First-principles data

crystal  case  theory  remark  quadrupole coupling C_Q of ⁷¹Ga [MHz]  field-gradient asymmetry η
a-In–Ga–Zn–O with cation ratio In:Ga:Zn = 2:1:2  Ga atom (bonded to 4 O; 3.61 Å from the defect) at interstitial H (charge -1; as H on metal; nearest metals Zn at 1.7 Å, In at 1.8 Å, In at 2.4 Å, In at 3.1 Å and Zn at 3.6 Å)  r2SCAN  such values missed their lab check; a learned potential made the glass; usually not the lowest form at this charge  21.3  0.43
amorphous Ga₂O₃  Ga atom (with a share of the trapped electrons; neighbours O at 1.90, 1.91 and 1.92 Å; nearest metal Ga at 2.41 Å; 1.71 Å from the defect) at an O vacancy holding one H (charge -1; as H on metal; the missing O was bonded to 3 Ga; nearest metals Ga at 1.7 Å, Ga at 1.9 Å, Ga at 2.3 Å, Ga at 3.4 Å and Ga at 3.6 Å)  r2SCAN  such values missed their lab check; a learned potential made the glass; metals trap two of the electrons, and in HSE06 such forms are almost never as stable as charge +1; the sign means little, as η is near 1  16.3  0.90
reduced-density amorphous InGaZnO₄ (ρ = 4.75 g cm⁻³)  Ga atom (bonded to 3 O and 1 H; to 4 O without the defect; 1.75 Å from the defect) at an O vacancy holding one H (charge +1; as H on metal; the missing O was bonded to 2 Ga and 1 Zn; nearest metals Ga at 1.7 Å, Ga at 1.9 Å, Zn at 2.3 Å, Ga at 3.6 Å and In at 3.8 Å)  r2SCAN  such values missed their lab check; a learned potential made the glass  25.8  0.65
amorphous Ga-Zn oxide (Ga:Zn = 1:1)  Ga atom (bonded to 3 O and 1 H; to 4 O without the defect; 1.49 Å from the defect) at an O vacancy holding one H (charge -1; as H on metal; the missing O was bonded to 2 Ga and 2 Zn; nearest metals Ga at 1.5 Å, Ga at 1.6 Å, Zn at 1.9 Å, Zn at 2.4 Å and Zn at 2.9 Å)  r2SCAN  such values missed their lab check; a learned potential made the glass; metals trap two of the electrons, and in HSE06 such forms are almost never as stable as charge +1  8.9  0.88